First-principles data

Q: What does rev-vdW-DF2 give for solid Ga2(mmp)2(Me)4 (molecular crystal, space group P21/c, 2 formula units per primitive cell, hypothetical packing copied from the In analogue)?
A: The mean Ga-O bond length is 2.003 Å, the mean Ga-C bond length is 1.977 Å, the shortest intermolecular C-H contact is 2.76 Å, the shortest intermolecular H-H contact is 2.26 Å, the shortest intermolecular O-H contact is 2.65 Å and the shortest intermolecular Ga-C contact is 4.28 Å.

Task: estimate the r2SCAN result for amorphous Ga-Zn-O (Ga:Zn = 1:2) (remark: a learned potential made the glass).
Answer: mean Ga-O bond length 1.869 Å, mean Zn-O bond length 1.999 Å, mean coordination number of Ga 4.14, mean coordination number of Zn 4.07 and mean coordination number of O 3.51

Task: estimate the rev-vdW-DF2 result for solid Ga2(C8H14BO)2(Me)4 (C8H14BO has SMILES [O-]B1C2CCCC1CCC2) (molecular crystal, space group Ibam, 2 formula units per primitive cell).
Answer: mean Ga-O bond length 1.995 Å, mean Ga-C bond length 1.962 Å, shortest intermolecular H-H contact 2.21 Å, shortest intermolecular C-H contact 2.90 Å and shortest intermolecular C-C contact 3.88 Å

Q: What does r2SCAN give for amorphous Ga2O3 (remark: a learned potential made the glass)?
A: The mean Ga-O bond length is 1.913 Å, the mean coordination number of Ga is 4.60 and the mean coordination number of O is 3.07.

Q: What does rev-vdW-DF2 give for solid Ga2(C4H10N2O2)(iPr)4 (C4H10N2O2 has SMILES CN([O-])CCN(C)[O-]) (crystalline molecular solid, P-1 symmetry, primitive-cell Z = 2)?
A: The mean Ga-O bond length is 1.945 Å, the mean Ga-C bond length is 2.001 Å, the mean Ga-N bond length is 2.094 Å, the shortest intermolecular H-H contact is 2.14 Å, the shortest intermolecular O-H contact is 2.45 Å and the shortest intermolecular C-H contact is 2.73 Å.

Task: estimate the rev-vdW-DF2 result for solid Ga2(C10H22N2O2)(iPr)4 (C10H22N2O2 has SMILES CC(C)(C)N([O-])CCN([O-])C(C)(C)C) (crystalline molecular solid, P21/c symmetry, primitive-cell Z = 4).
Answer: mean Ga-O bond length 1.948 Å, mean Ga-C bond length 2.015 Å, mean Ga-N bond length 2.122 Å, shortest intermolecular C-H contact 2.64 Å, shortest intermolecular H-H contact 2.17 Å and shortest intermolecular C-C contact 3.32 Å

Q: What does rev-vdW-DF2 give for solid Ga(C11H13N2O)(Me)2 (C11H13N2O has SMILES CC([O-])=CC(C)=NCc1ccccn1) (molecular crystal, space group Pnma, 4 formula units per primitive cell, hypothetical packing copied from the Al analogue)?
A: The mean Ga-O bond length is 2.094 Å, the mean Ga-N bond length is 2.162 Å, the mean Ga-C bond length is 1.985 Å, the shortest intermolecular C-H contact is 2.41 Å, the shortest intermolecular H-H contact is 2.15 Å and the shortest intermolecular O-H contact is 2.56 Å.

Task: estimate the rev-vdW-DF2 result for solid Ga2(dmap)2(Me)4 (molecular lattice, sp. gr. P21/c, primitive-cell Z = 4, hypothetical packing borrowed from the In congener, ordered version of a disordered structure).
Answer: mean Ga-O bond length 2.034 Å, mean Ga-C bond length 1.984 Å, mean Ga-N bond length 2.532 Å, shortest intermolecular H-H contact 2.13 Å, shortest intermolecular C-H contact 2.73 Å and shortest intermolecular C-C contact 3.73 Å